Calculated properties

O vacancy with added H near the interface of SiO2 on the polar faces of GaN, 5.8 Å into the amorphous SiO2 from interface 1, the Ga face, (0001), of GaN against SiO2 / HSE (remark: one site in one model; the passivant doesn't stay bonded at the defect; the defect moves or rebonds away from this site; not checked against measurements) / binding energy (positive if bound) relative to interstitial H 3.9 Å into the amorphous SiO2 (Fermi level at the VBM of GaN) -0.23 eV / binding energy (positive if bound) relative to interstitial H 3.9 Å into the amorphous SiO2 (Fermi level at mid-gap of GaN) -0.23 eV
bare WC(0001), ending in W, ordered monolayer of the phosphonic acid C8H19O3P (R-PO(OH)2 → RPO3H* + ½ H2, R = octyl) / optB88-vdW on rev-vdW-DF2 geometries (remark: not checked against measurements; a small difference, which magnifies errors) / reaction energy per added molecule (on going from 3.42 to 3.90 per nm², negative if favourable) -4.5 eV / reaction energy per added molecule (on going from 3.90 to 4.55 per nm², negative if favourable) -5.3 eV